{"compound": "gallium vacancy in the vicinity of the interface between a pseudomorphic Al0.5Ga0.5N layer and GaN(0001)", "system": "6.0 Å into the Al0.5Ga0.5N from interface 2, the N-face (000-1) of GaN against Al0.5Ga0.5N, site bonded to 4 N", "method": "HSE06", "remark": "one site in one model; this method missed its lab check", "effective correlation energy U (charge -1) [eV]": 0.40}
{"compound": "the bcc Mo(110) / 9 atomic planes of O-terminated monoclinic MoO2(010) / hcp Ru(0001) junction", "system": "listed from the bottom up, matched at 23:6:27 surface cells, strained by up to 4%, each crystal's close-packed rows turned from the last one's by 5° then 24°", "method": "r2SCAN", "remark": "an idealized interface; a layer is distorted or partly rebuilt; a lower structure may exist", "interlayer spacing (between the MoO2 and the upper Ru) [Å]": 1.79, "shortest O-Ru distance (between the MoO2 and the upper Ru) [Å]": 1.98, "shortest Mo-Ru distance (between the MoO2 and the upper Ru) [Å]": 2.40}
{"compound": "RuO(CH2CHCH2)* → Ru(CH2CHCH2)* + O* on Ru(0001)", "method": "RPBE//rev-vdW-DF2", "remark": "this method puts whole depositions too far uphill", "reaction energy (each species adsorbed separately) [eV]": -0.63}
{"compound": "(101) surface of α-cristobalite SiO2 with a single-silanol density of 4.9 nm⁻²", "system": "C atom (in C8H23HfN4; bonded to 3 H and N; C-N 1.47 Å; one of 2 alike) of the adsorbed product of the step O-Hf(NEtMe)3* + Me2NNH2 → O-Hf(NEtMe)2(NHNMe2)* + HNEtMe (earlier: Hf(NEtMe)4 binds at O-H and loses NEtMe as HNEtMe), at a coverage of 0.61/nm²", "method": "HSE06 ΔSCF on r²SCAN+rVV10 geometries", "remark": "its lab check passed, but had no case like this; the product may have lower forms", "core-level C 1s binding energy (from the vacuum level of the adsorbate-free surface, calibrated to one measured line) [eV]": 291.24}